Calculated properties

Crystal & Symmetry & Functional & Result \\
\hline
ordered Sr$_{1.5}$Ca$_{1.5}$Au$_{2}$ & Amm2 & r²SCAN & nearest-neighbour Au–Au distance 2.98 Å; d$_{NN}$(Ca–Au) 3.11 Å; d$_{NN}$(Sr–Au) 3.26 Å \\
C$_{3}$H$_{9}$B$_{3}$Cl$_{9}$N$_{3}$Si$_{3}$ & R3c & r²SCAN+rVV10 & N 2p electron count per atom (filled states) 4.2; VBM-referenced center of mass of the occupied N 2p partial DOS -3.44 eV; H 1s electron count per atom (filled states) 0.7; VBM-referenced center of mass of the occupied H 1s partial DOS -5.45 eV; Cl 3p electron count per atom (filled states) 5.4; VBM-referenced center of mass of the occupied Cl 3p partial DOS -2.34 eV \\
AgBi$_{2}$RhO$_{6}$ & R3 & r²SCAN shifted to the HSE06 gap & theoretical absorption edge offset above E$_{g}$ 0.00 eV; threshold energy for direct absorption of 10 per micrometer 1.02 eV; direct contribution to the absorption coefficient at 589 nm 32 per μm; ideal solar cell efficiency η (thickness L = 0.5 μm, direct absorption) 30.9 % \\
GdScGe & I4/mmm & r²SCAN & Gd atomic magnetic moment μ(Gd) 7.32 μ_B; Sc atomic magnetic moment μ(Sc) 0.21 μ_B; Ge atomic magnetic moment μ(Ge) -0.11 μ_B \\